Calculated properties

crystal & case & theory & magnetic moment from the spin density inside the H's atomic spheres at a simulation time of 2.27 fs [Bohr magnetons] & magnetic moment from the spin density inside the H's atomic spheres at a simulation time of 5.34 fs [Bohr magnetons] & magnetic moment from the spin density inside the H's atomic spheres at a simulation time of 9.99 fs [Bohr magnetons] & magnetic moment from the spin density inside the H's atomic spheres at a simulation time of 16.6 fs [Bohr magnetons] \\
\hline
p(2×2)-reconstructed Ge(100) slab (initially adsorbate-free, tilted dimers) with HF added at an areal density of 3.1 nm⁻² & recoil ejection of H from the surface, kick along the outward normal to the H atom, which has 1 H-Ge bond to the surface and lies 0.12 Å below the highest atom, 1.28 nm² cell at 0 K, one trajectory after a recoil of 3.308 eV & r2SCAN molecular dynamics & 0.00 & 0.24 & 0.34 & 0.37 \\